r2SCAN with spin-orbit coupling in second variation gives Fe5Sn in P-3m1 a MAE per unit volume K from r2SCAN of 1.21 MJ/m³, an E_MAE/magnetic atom (r2SCAN) of 0.119 meV and an orbital magnetic moment of the most magnetic atom (r2SCAN) of 0.062 μB.